Simulation summary

Compound & Functional & Remark & Result \\
\hline
MgWO$_4$(010)/NiWO$_4$(010) interface & r2SCAN+rVV10 & - & work of separation per unit area 1.39 J m⁻²; shortest distance across the interface 2.21 Å; interface dipole potential -0.453 eV \\
InGaP$_2$(112) [zincblende (110)]/hexagonal MoS$_2$(0001) interface & r2SCAN+rVV10 & - & work of separation per unit area 0.271 J m⁻²; shortest distance across the interface 3.28 Å; interface dipole potential -0.0548 eV \\
CdI$_2$/SnSe$_2$ heterobilayer & HSE06 with r2SCAN's spin-orbit shift & - & computed E$_g$(SnSe$_2$) 1.45 eV; computed E$_g$(CdI$_2$) 3.12 eV \\
Pb(100)/SmSF(001) interface & r2SCAN+rVV10 & - & shortest distance across the interface 3.05 Å; interface dipole potential -1.16 eV \\
CaTe(100) on top of AgTcO$_4$(112) & r2SCAN+rVV10 with HSE06 band edges & - & valence band offset E$_v$(CaTe) − E$_v$(AgTcO$_4$) 2.32 eV; conduction band offset E$_c$(CaTe) − E$_c$(AgTcO$_4$) 1.83 eV \\
P63/mmc Mg(0001) on Im-3m Ta(110) & r2SCAN+rVV10 & - & work of separation per unit area 2.73 J m⁻²; shortest distance across the interface 2.94 Å; V$_{CPD}$ -1.05 eV \\
Mo$_2$C(010)/AlGaN$_2$(010) [wurtzite (10-10)] interface & r2SCAN+rVV10 & - & shortest distance across the interface 2.00 Å; interface dipole potential 0.341 eV \\
Fd-3m Ca2Ta2O7(110) on Fm-3m ZrO2(110) & r2SCAN+rVV10 & - & work of separation per unit area 1.65 J m⁻²; shortest distance across the interface 1.97 Å; interface dipole potential 0.377 eV \\
Nb$_3$B$_4$(001)/SnSe(100) (Pnma) interface & r2SCAN+rVV10 & this method failed a lab check: work of separation & work of separation per unit area 2.05 J m⁻² \\
CoGa(110)/LuTaO$_4$(010) interface & r2SCAN+rVV10 & - & shortest distance across the interface 2.16 Å; interface dipole potential 0.656 eV \\
HfB$_{12}$(100)/TaON(100) interface & r2SCAN+rVV10 & - & shortest distance across the interface 1.47 Å; interface dipole potential -0.732 eV \\
SnO$_2$(100) on top of CaO(100) & r2SCAN+rVV10 with HSE06 band edges & - & valence band offset E$_v$(SnO$_2$) − E$_v$(CaO) -2.55 eV; conduction band offset E$_c$(SnO$_2$) − E$_c$(CaO) -5.01 eV \\